First-principles data

Nb₂Co₃NiSi₄ (P4̄m2, no. 115) | GGA-PBEsol | bulk modulus 216 GPa
MgZn3Te4 (P-43m) | HISS | bulk modulus 48 GPa
MgTaRh₂ (P4/mmm, no. 123) | GGA-PBEsol | bulk modulus 131 GPa
Sr₂RuCuZn₆ (C2/m, no. 12) | GGA-PBEsol | bulk modulus 65 GPa
Sc₂PtAgAl₄ (Amm2, no. 38) | SevenNet-0 (machine-learned potential) | bulk modulus 95 GPa
ZrSi₃C₄ (Amm2, no. 38) | GFN1-xTB (tight binding) | bulk modulus 173 GPa
LiKPb₂Cl₆ (R3, no. 146) | SevenNet-l3i5 (machine-learned potential) | bulk modulus 18 GPa
Pt₃Co₇ (Amm2, no. 38) | MACE-MPA-0 (machine-learned potential) | bulk modulus 225 GPa
AuPAs (P2₁3, no. 198) | GGA-PBEsol | bulk modulus 117 GPa
CrB-type YSi | SevenNet-0 (machine-learned potential) | bulk modulus 89 GPa
LiScZrCoCu₂Al₃ (Pm, no. 6) | PET-OMat-S (machine-learned potential) | bulk modulus 93 GPa
Hf₂MnPt₉ (P4/mmm, no. 123) | GGA-PBEsol | bulk modulus 252 GPa